First-principles data

Bi1 Sc2 Se1(101̄0) slab (R3̄m), 5.7 Å slab by HSE06 (remark: doubtful: it includes the strain energy of another functional's geometry) -> surface energy 0.9 J/m²